DFT results

When an O vacancy holding one H in amorphous InGaZnO4 of low density (5.24 g/cm³) (mean over sites) is calculated with HSE06 (relaxed in HSE06) + transition-state theory with r²SCAN prefactors (remark: a learned potential made the glass; not checked against measurements), the log10 of the lowest-barrier hop's rate per second (charge +1, H moves among the metals, at 250 °C) is 0.8.
We ran DD-PBE0 + transition-state theory with r²SCAN prefactors on missing oxygen atom in amorphous In-Ga-Mg oxide with In, Ga and Mg in the atomic ratio 1:1:1 (site-averaged) (remark: a learned potential made the glass; not checked against measurements) and found that its log10 of the lowest-barrier hop's rate per second (charge +2, the vacancy moves, at 100 °C) is 4.3, its log10 of the lowest-barrier hop's rate per second (charge +2, the vacancy moves, at 250 °C) is 6.8 and its log10 of the lowest-barrier hop's rate per second (charge +2, the vacancy moves, at 400 °C) is 8.2.
We ran HISS + transition-state theory with r²SCAN prefactors on F interstitial in amorphous In-Ga-Zn-O (In:Ga:Zn = 4:2:3) (site-averaged) (remark: a learned potential made the glass; not checked against measurements; a lower hop is often missed; one hop doesn't show how mobile it is) and found that its log10 of the lowest-barrier hop's rate per second (charge -1, F moves to another place, at 100 °C) is -5.6, its log10 of the lowest-barrier hop's rate per second (charge -1, F moves to another place, at 250 °C) is -0.2 and its log10 of the lowest-barrier hop's rate per second (charge -1, F moves to another place, at 400 °C) is 2.7.
We ran r²SCAN + transition-state theory on O-site F in amorphous Ga-Zn mixed oxide ([Ga]:[Zn] = 2:1) (site-averaged) (remark: a learned potential made the glass; not checked against measurements; a lower hop is often missed; one hop doesn't show how mobile it is) and found that its log10 of the lowest-barrier hop's rate per second (charge +1, F moves to another place, at 100 °C) is -7.7, its log10 of the lowest-barrier hop's rate per second (charge +1, F moves to another place, at 250 °C) is -1.7 and its log10 of the lowest-barrier hop's rate per second (charge +1, F moves to another place, at 400 °C) is 1.5.
We ran DD-PBE0 + transition-state theory with r²SCAN prefactors on interstitial H in non-crystalline In-Sn oxide of metal ratio In:Sn = 1:1 (site-averaged) (remark: a learned potential made the glass; not checked against measurements) and found that its log10 of the lowest-barrier hop's rate per second (charge +1, the proton moves to another O, at 100 °C) is 3.5, its log10 of the lowest-barrier hop's rate per second (charge +1, the proton moves to another O, at 250 °C) is 6.3 and its log10 of the lowest-barrier hop's rate per second (charge +1, the proton moves to another O, at 400 °C) is 7.8.
When a V_O+2H complex in a-GaZnO (Ga:Zn = 1:1) (site-averaged) is calculated with HSE06 + transition-state theory with r²SCAN prefactors (remark: a learned potential made the glass; not checked against measurements), the log10 of the lowest-barrier hop's rate per second (charge 0, from two H on metals to one H on metal and a hydroxyl, at 100 °C) is -5.8, the log10 of the lowest-barrier hop's rate per second (charge 0, from two H on metals to one H on metal and a hydroxyl, at 250 °C) is -0.5 and the log10 of the lowest-barrier hop's rate per second (charge 0, from two H on metals to one H on metal and a hydroxyl, at 400 °C) is 2.6.
We ran r²SCAN + transition-state theory on an interstitial H2 molecule in amorphous Ga-Zn oxide (Ga:Zn = 5:1) (mean over sites beside voids) (remark: a learned potential made the glass; not checked against measurements) and found that its log10 of the lowest-barrier hop's rate per second (charge 0, from H2 to one H on metal and a hydroxyl, at 100 °C) is 0.5.
When an O vacancy holding one H in amorphous In-Ga-Zn oxide (In:Ga:Zn = 2:1:1) (mean over sites) is calculated with DD-PBE0 + transition-state theory with r²SCAN prefactors (remark: a learned potential made the glass; not checked against measurements), the log10 of the lowest-barrier hop's rate per second (charge +1, H moves among the metals, at 100 °C) is -9.6 and the log10 of the lowest-barrier hop's rate per second (charge +1, H moves among the metals, at 400 °C) is 0.6.
When a V_O+2H complex in a-InGaO (In:Ga = 1:1) (site-averaged) is calculated with HSE06 (relaxed in HSE06) + transition-state theory with r²SCAN prefactors (remark: a learned potential made the glass; not checked against measurements), the log10 of the lowest-barrier hop's rate per second (charge 0, from two H on metals to one H on metal and a hydroxyl, at 100 °C) is -3.2 and the log10 of the lowest-barrier hop's rate per second (charge 0, from two H on metals to one H on metal and a hydroxyl, at 250 °C) is 1.4.
We ran HSE06 + transition-state theory with r²SCAN prefactors on interstitial H in amorphous In-Ga-Zn oxide (In:Ga:Zn = 3:2:1) (mean over sites) (remark: a learned potential made the glass; not checked against measurements; in r2SCAN it would probably ionise first at some sites) and found that its log10 of the lowest-barrier hop's rate per second (charge -1, H moves among the metals, at 100 °C) is 2.7.
When interstitial H in non-crystalline In-Ta oxide of metal ratio In:Ta = 5:1 (site-averaged) is calculated with HSE06 + transition-state theory with r²SCAN prefactors (remark: a learned potential made the glass; not checked against measurements; leaves out hops that are too fast for the theory, which lowers the mean), the log10 of the lowest-barrier hop's rate per second (charge +1, the proton moves to another O, at 400 °C) is 8.4.
When interstitial F in amorphous In-Ga-Zn oxide (In:Ga:Zn = 2:1:3) (mean over sites) is calculated with DD-PBE0 + transition-state theory with r²SCAN prefactors (remark: a learned potential made the glass; not checked against measurements; a lower hop is often missed; one hop doesn't show how mobile it is), the log10 of the lowest-barrier hop's rate per second (charge -1, F moves to another place, at 100 °C) is 0.3, the log10 of the lowest-barrier hop's rate per second (charge -1, F moves to another place, at 250 °C) is 3.9 and the log10 of the lowest-barrier hop's rate per second (charge -1, F moves to another place, at 400 °C) is 5.9.